Simulation summary

rhombohedral Ga7Te10 in R32, Co-on-Te substitution (CoTe) (site 2 of 5), 1 in 20; HSE06 hybrid DFT; calculated largest gap near E_F: 0.927 eV; calculated energy gap between occupied and unoccupied states: 0.927 eV; net magnetic moment of the simulation cell (spin only): 1 μB; maximum site-projected spin moment: 1.490 μB
CsMgH3 in R-3m, Ca substituting for Mg (site 1 of 2), 8.33% Ca; HSE06 hybrid DFT; calculated largest gap near E_F: 3.576 eV; calculated energy gap between occupied and unoccupied states: 3.576 eV